Simulation summary

r²SCAN+rVV10 gives orthorhombic BaS3Th (space group Pnma) an E_f of -2.40 eV per atom.
r2SCAN gives tetragonal MgNi2Ta (space group P4/mmm) a hyperbolic bandwidth of 0.00 eV and a mean ε2 over 800–2500 nm (interband only, no Drude term) of 37.
r2SCAN predicts that HfAu2Zn3 (space group P6/mmm) has an imaginary dielectric function ε_2 (interband only) at 3 eV of 13 and an imaginary dielectric function ε_2 (interband only) at 5 eV of 8.9.
r2SCAN predicts that monoclinic Au8ScZn2 (space group C2/m) has a real part of the relative permittivity at 633 nm of -14 and an Im(ε) at 633 nm of 23.
r2SCAN gives tetragonal Al2Pd7Zr (space group I4/mmm) a volume of 16.0 Å³ per atom.
r2SCAN predicts that LaPdP (space group P63/mmc) has a number of 3p electrons per phosphorus atom in filled states of 3.8 and a P 3p-band center vs. E_F (occupied states) of -3.44 eV.
r²SCAN+U predicts that trigonal B2CeO6Rb3 (space group P-3m1) has an E_f of -2.70 eV per atom.
r²SCAN+rVV10 gives monoclinic ordered Y2BiAs0.5P0.5 (space group P2/m) an Y-4d N(E_F) per eV per Y atom of 0.17, a Bi-6s N(E_F) per eV per Bi atom of 0.001, a Bi-6p N(E_F) per eV per Bi atom of 0.16, an As-4s N(E_F) per eV per As atom of 0.001, an As-4p N(E_F) per eV per As atom of 0.064 and a P-3p N(E_F) per eV per P atom of 0.057.
r2SCAN predicts that orthorhombic AuLaY (space group Amm2) has a number of 5d electrons per lanthanum atom in filled states of 2.3, a La 5d-band center vs. E_F (occupied states) of -1.49 eV, a number of 4f electrons per lanthanum atom in filled states of 0.1, a La 4f-band center vs. E_F (occupied states) of -1.51 eV, a number of 4d electrons per yttrium atom in filled states of 2.0 and an Y 4d-band center vs. E_F (occupied states) of -1.57 eV.
r²SCAN+rVV10 gives tetragonal Bi4LaPd4 (space group I4/m) an unscreened intraband plasma energy of 3.22 eV, a lowest bare plasma energy over all polarisations of 2.75 eV, a first (lowest) plasmon energy of 10.79 eV, a plasmonic quality factor −ε_1/ε_2 at 633 nm of 0.02, a solar-weighted absorptance of an optically thick sample of 44 % and a daylight transmission at 10 nm thickness of 27 %.
r2SCAN gives CoAuGe2 (space group R-3m) a C11 of 131 GPa, a C12 of 97.2 GPa, a C13 of 74.0 GPa, a C33 of 344 GPa, a C44 of 35.8 GPa and a C14 of -12.6 GPa.
r²SCAN shifted to the HSE06 gap gives monoclinic AgF11PdSn2 (space group C2/m) a static refractive index n(0) of 1.57, an electronic dielectric constant of 2.47, an index of refraction at 589 nm of 1.62, an optical birefringence (λ → ∞) of 0.062, a birefringence at a wavelength of 589 nm of 0.103 and a direct absorption onset at α = 1 μm⁻¹ of 2.60 eV.